ScCuAgAl3 intermetallic [P6_3/mmc, no. 194]; r2SCAN meta-GGA (remark: doubtful: the cell and its end members may not have kept one structure); formation energy referenced to the P6/mmm phases of ScCu2Al3 and ScAg2Al3: 23.12 meV/atom